| crystal | system | functional | remark | thermochemical threshold energy at 0 K [eV] |
|---|---|---|---|---|
| gas-phase dissociative electron attachment e⁻ + BH2(OtBu) → BH2 + OtBu⁻ | - | r2SCAN-D4//ωB97X-D3(BJ) | not checked against measurements | 4.00 |
| gas-phase dissociative ionization e⁻ + InMe2(OiPr) → InMe2⁺ + OiPr + 2 e⁻ | - | B2GP-PLYP-D3(BJ)//ωB97X-D3(BJ) | not checked against measurements | 9.30 |
| gas-phase dissociative ionization e⁻ + YH(OEt)2 → Y(OEt)2 + H⁺ + 2 e⁻ | - | PBE0-D3(BJ)//ωB97X-D3(BJ) | not checked against measurements | 16.37 |
| gas-phase ion-pair formation e⁻ + SH(OEt) → S(OEt)⁺ + H⁻ + e⁻ | - | PBE0-D3(BJ)//ωB97X-D3(BJ) | not checked against measurements | 11.16 |
| Cl⁻ formation from gaseous CuCl2 by electron-induced ion-pair dissociation, leaving CuCl⁺ | - | CCSD(T)//ωB97X-D3(BJ) | not checked against measurements | 9.09 |
| gas-phase dissociative electron attachment e⁻ + SeH(OEt) → SeH + OEt⁻ | - | PBE0-D3(BJ)//ωB97X-D3(BJ) | not checked against measurements | 0.55 |
| gas-phase ion-pair formation e⁻ + Hf(NMe2) → Hf⁺ + NMe2⁻ + e⁻ | - | B2GP-PLYP-D3(BJ)//ωB97X-D3(BJ) | not checked against measurements; an atom's spin-orbit lowering may be too small | 10.07 |
| the gas-phase dissociative electron attachment e⁻ + SiCl2(NMe2)2 → SiCl(NMe2)2⁻ + Cl | - | B2GP-PLYP-D3(BJ)//ωB97X-D3(BJ) | not checked against measurements | 3.33 |
| NbF⁻ formation by electron attachment to gas-phase NbF2 with loss of a neutral fluorine atom | - | PBE0-D3(BJ)//ωB97X-D3(BJ) | not checked against measurements; a ground state's spin is unsure | 5.72 |
| gas-phase dissociative electron attachment e⁻ + GaMe2(PH3) → GaMe(PH3) + CH3⁻ | - | PBE0-D3(BJ)//ωB97X-D3(BJ) | not checked against measurements | 1.73 |
| gas-phase dissociative ionization e⁻ + Ni(OMe)2 → Ni(OMe)⁺ + OCH3 + 2 e⁻ | - | ωB97M-V//ωB97X-D3(BJ) | not checked against measurements | 11.44 |
| gas-phase dissociative electron attachment e⁻ + Ge(allyl)Me3 → GeMe3⁻ + allyl | - | r2SCAN-D4//ωB97X-D3(BJ) | not checked against measurements | 1.34 |
| NbH⁻ formation by electron attachment to gas-phase NbH2 with loss of a neutral hydrogen atom | - | r2SCAN-D4//ωB97X-D3(BJ) | not checked against measurements; a ground state's spin is unsure | 2.09 |
| gas-phase dissociative ionization e⁻ + AlEtCl → AlEt + Cl⁺ + 2 e⁻ | - | PBE0-D3(BJ)//ωB97X-D3(BJ) | not checked against measurements | 16.76 |
| ZrF(OH)2⁻ formation by electron attachment to gas-phase ZrF2(OH)2 with loss of a neutral fluorine atom | - | B2GP-PLYP-D3(BJ)//ωB97X-D3(BJ) | not checked against measurements | 6.19 |
| gas-phase ion-pair formation e⁻ + CoCl(tmeda) → Co(tmeda)⁺ + Cl⁻ + e⁻ | tmeda: tetramethylethylenediamine | ωB97M-V//ωB97X-D3(BJ) | not checked against measurements | 5.91 |